Simulation summary

## CaSi7N10 in Pc
G₀W₀@r²SCAN results
calculated excess of the least direct gap over the band gap by G0W0, before the exciton: 0.13 eV

## ZrSi2O6 in C2/c, no. 15
G₀W₀@r²SCAN results
calculated excess of the least direct gap over the band gap by G0W0, before the exciton: 0.13 eV

## T2-Al2MgC2
G₀W₀@r²SCAN results
calculated excess of the least direct gap over the band gap by G0W0, before the exciton: 1.31 eV

## ZnHgMg2Se4 in I-42m, no. 121
G₀W₀@r²SCAN results
calculated excess of the least direct gap over the band gap by G0W0, before the exciton: 0.00 eV

## SnAlAgSe4 in I-4, no. 82
G₀W₀@r²SCAN results
calculated excess of the least direct gap over the band gap by G0W0, before the exciton: 0.00 eV

## GaAuI4 in I-4, no. 82
G₀W₀@r²SCAN results
calculated excess of the least direct gap over the band gap by G0W0, before the exciton: 0.00 eV

## C22H4O2F8 in P-1, no. 2
G₀W₀@r²SCAN results
calculated excess of the least direct gap over the band gap by G0W0, before the exciton: 0.09 eV

## Al4SiC4 in Pnma
G₀W₀@r²SCAN results
calculated excess of the least direct gap over the band gap by G0W0, before the exciton: 0.03 eV

## Sr2Hf3O8 in C2/m
G₀W₀@r²SCAN results
calculated excess of the least direct gap over the band gap by G0W0, before the exciton: 0.22 eV

## CaGeO3 wollastonite in P-1, no. 2
G₀W₀@r²SCAN results
calculated excess of the least direct gap over the band gap by G0W0, before the exciton: 0.14 eV

## Zn3CdS4 in P-43m, no. 215
G₀W₀@r²SCAN results
calculated excess of the least direct gap over the band gap by G0W0, before the exciton: 0.00 eV

## WSm2N4 in Fddd, no. 70
G₀W₀@r²SCAN results
remark: 4f levels left out
calculated excess of the least direct gap over the band gap by G0W0, before the exciton: 0.06 eV

## Na8Al6Si6O25 in R3
G₀W₀@r²SCAN results
calculated excess of the least direct gap over the band gap by G0W0, before the exciton: 0.00 eV

## Y2TiWO8 in I-4
G₀W₀@r²SCAN results
calculated excess of the least direct gap over the band gap by G0W0, before the exciton: 0.13 eV

## SrTe2 in I4/mcm
G₀W₀@r²SCAN results
calculated excess of the least direct gap over the band gap by G0W0, before the exciton: 1.08 eV

## Ba3SiO5 in I4/mcm, no. 140
G₀W₀@r²SCAN results
calculated excess of the least direct gap over the band gap by G0W0, before the exciton: 0.03 eV